With GGA-PBEsol, we obtain for ZnCuSi2O6 (No. 8) (remark: doubtful: the cell and its end members may not have kept one structure) an excess enthalpy over a mechanical mixture of Cm ZnSiO3 and Cm CuSiO3 of 13.81 meV/atom.